Calculated properties

Crystal	Symmetry	Case	Functional	Remark	Substitutional energy [eV]
defect chalcopyrite cadmium aluminum selenide	#82	silver incorporated on the cadmium sublattice, on 1 of 5 sublattice sites	r²SCAN	-	2.00
VWS3Se	#156	chromium incorporated on the vanadium sublattice, on 1 of 4 sublattice sites	DFT-LDA	doubtful: it includes the strain energy of another functional's geometry	0.68
Ba3SrS4	Pm-3m	La substituting for Sr, 1 in 4	revPBE	doubtful	0.90
Cd2BaCTe	#156	bromine incorporated on the tellurium sublattice, on 1 of 6 sublattice sites	SevenNet-0+D3(BJ) (machine-learned potential)	-	-0.89
MgZnSSe	Pmm2	I substituting for Se, 1 in 8	MACE-MPA-0 (machine-learned potential)	-	0.78
SrCaF4	P4/mmm	Lu substituting for Ca, 1 in 4	RPBE	doubtful: it includes the strain energy of another functional's geometry	2.76
Ti2HfN3	#164	sodium incorporated on the hafnium sublattice, on 1 of 4 sublattice sites	SevenNet-l3i5 (machine-learned potential)	-	2.60
InScN2	#31	sulfur incorporated on the nitrogen sublattice (next to 1 In and 3 Sc), on 1 of 16 sublattice sites	GGA-PBEsol	-	0.52
NiS (nickel(II) sulfide)	#166	bismuth incorporated on the nickel sublattice, on 1 of 14 sublattice sites	PET-OMat-S (machine-learned potential)	-	0.49
Ga3AsSb2	#156	sulfur incorporated on the antimony sublattice (site 2 of 2), on 1 of 8 sublattice sites	GGA-PBE	doubtful: it includes the strain energy of another functional's geometry	-0.17
alpha-tungsten disilicide	-	molybdenum incorporated on the tungsten sublattice, -2.4% biaxial strain in the (001) plane, 1/9 doping	r2SCAN+rVV10	doubtful: it includes the strain energy of another functional's geometry	-0.49
HfZrO4	P-4m2	Bi substituting for Zr, 1 in 4	SevenNet-l3i5 (machine-learned potential)	-	7.43
GaInSe2	#164	silicon incorporated on the gallium sublattice, -1.2% biaxial strain in the (0001) plane, 1/8 doping	SevenNet-l3i5 (machine-learned potential)	doubtful: it includes the strain energy of another functional's geometry	0.91
Ge3Si	P3m1	Sb substituting for Ge (site 6 of 9), 1 in 27	GGA-PBEsol	-	0.79
Cd3ZnO4	#215	magnesium incorporated on the zinc sublattice, on 1 of 4 sublattice sites	MACE-MPA-0 (machine-learned potential)	-	-2.42
HfTiCN	#160	tantalum incorporated on the hafnium sublattice, on 1 of 7 sublattice sites	GGA-PBEsol	-	0.91